r2SCAN run on CsSnBi (Cmc21), (1 1 2) slab finished: surface formation energy = 0.2 J m-2
r²SCAN+rVV10 run on BeSi2CN2 (I-4m2), (0 0 1) slab (remark: may be polar) finished: surface formation energy = 5.6 J m-2
r2SCAN run on CaLaIn6 (Fm-3m), (2 1 1) slab finished: surface formation energy = 0.6 J m-2
r2SCAN run on Zr5Pt2Au3In3Sn2 (Imm2), (031) surface (remark: may be polar) finished: surface formation energy = 1.7 J m-2
r2SCAN run on Sc4SbSeBr4 (P2/m), (0 0 1) slab finished: surface formation energy = 0.0 J m-2
r²SCAN+rVV10 run on CsK8Br (P3m1), (10-14) slab finished: surface formation energy = 0.2 J m-2
r²SCAN+rVV10 run on GeOsSe (Pmn21), (1 1 0) slab finished: surface formation energy = 1.4 J m-2
r²SCAN+rVV10 run on AuBi2 (P-3m1), (01-11) slab finished: surface formation energy = 0.5 J m-2